Calculated properties

[HSE06] In2O3 [Pbcn], +1.5% biaxial strain in the (001) plane: computed band gap E_g = 2.37 eV; vs experimental value: unstrained In2O3 (cubic, Ia-3): band gap 2.8 eV (direct)
[PBEsol] K2PbBi2 [Ibam]: computed band gap E_g = 0.00 eV
[LDA] orthorhombic NbMo₂Si₆ [C222, no. 21], -1% biaxial strain in the (001) plane: computed band gap E_g = 0.00 eV
[r2SCAN] trigonal CsIn₅Bi₂ [P3m1, no. 156]: computed band gap E_g = 0.00 eV
[PBEsol] rhombohedral CdZn₂In₂O₆ [R3m, no. 160]: computed band gap E_g = 0.40 eV
[HSE06+D3(BJ)] trigonal ReMoSSe₃ [P3m1, no. 156]: computed band gap E_g = 0.00 eV
[OFR2] tetragonal Ba₂CuN₂ [I4/mmm, no. 139]: computed band gap E_g = 0.00 eV
[HSE06] rhombohedral ordered In₀.₂Ga₀.₆Al₀.₂N [R3m, no. 160]: computed band gap E_g = 1.97 eV
[r2SCAN] tetragonal Ga₂Al₂B₃As₇ [I4̄m2, no. 119]: computed band gap E_g = 0.93 eV
[PBEsol] hexagonal Ta₄NbVN₆ [P6̄, no. 174]: computed band gap E_g = 0.00 eV
[HSE12s] rhombohedral RbScC₂O₆ [R3̄, no. 148]: computed band gap E_g = 5.94 eV
[HSE06] orthorhombic W₃S₈O [Cmmm, no. 65], at 4 GPa: computed band gap E_g = 0.00 eV
[HSE06] tetragonal CaCu₅Si [P4/mmm, no. 123]: computed band gap E_g = 0.00 eV
[HSE06] rhombohedral Pb₄SnS₄Se [R3̄m, no. 166]: computed band gap E_g = 0.56 eV
[HSE12] monoclinic ordered Al₀.₅Ga₀.₅VO₄ [Cm, no. 8]: computed band gap E_g = 4.46 eV
[HSE06] rhombohedral Ti₂InS [R3m, no. 160]: computed band gap E_g = 0.00 eV
[GLLB-SC] tetragonal ZnHfN₂ [I4̄2d, no. 122]: computed band gap E_g = 4.12 eV
[HSE06] monoclinic HgI₃ [C2, no. 5] (remark: doubtful: it relaxed to a cell whose proportions differ from the given one's by over 8%): computed band gap E_g = 2.74 eV
[rVV10] alpha-tin(II) oxide: computed band gap E_g = 0.38 eV; vs experimental value: band gap 0.7 eV (indirect, optical absorption)
[HSE06] orthorhombic ordered Cd₀.₇₅Hg₀.₂₅S [Amm2, no. 38]: computed band gap E_g = 1.61 eV
[GLLB-SC] cubic Cs₂KAsF₆ [Fm3̄m, no. 225]: computed band gap E_g = 7.37 eV
[r2SCAN] cubic TaNi₃ [Pm3̄n, no. 223]: computed band gap E_g = 0.00 eV
[r²SCAN+D4] tetragonal Al₃P₂As [I4̄m2, no. 119], +3% biaxial strain in the (001) plane: computed band gap E_g = 1.54 eV
[LDA] BaLaF5 [C2/c]: computed band gap E_g = 6.80 eV